First-principles data

When ScFrSe2 (R-3m) is calculated with r2SCAN, the formation energy is -1.79 eV/atom. When ZrRu2Si2 (I4/mmm) (on the lattice of ZrNi2Si2) is calculated with PBEsol, the resistivity times mean free path, ρλ (along c) is 6.130 10⁻¹⁶ Ω m². When Ti2Pt2Cu2InAl (P-4m2) is calculated with PET-OMat-S (machine-learned potential), the shear modulus (Hill average) is 39.58 GPa, the Young's modulus (Hill average) is 109.1 GPa, the elastic constant C11 is 236.6 GPa, the elastic constant C12 is 71.02 GPa, the elastic constant C13 is 140.7 GPa and the elastic constant C33 is 171.4 GPa. We ran B3LYP on GaSc2N3 (Immm) (biaxially strained by +2.4% in the (001) plane, cell otherwise fixed) and found that its calculated band gap is 2.42 eV.